DFT results

Formula & Symmetry & Case & Method & Result \\
\hline
Ca4CdO5 & R-3m & Na on Ca's site & r2SCAN, against HSE06's band edges & dopant acceptor level above the VBM 0.70 eV; depth of the defect's deepest level from the nearer band edge 0.70 eV \\
trigonal BaNiO2 & P3121, trigonal & - & r2SCAN+U & net magnetization 0.5 μ_B/atom \\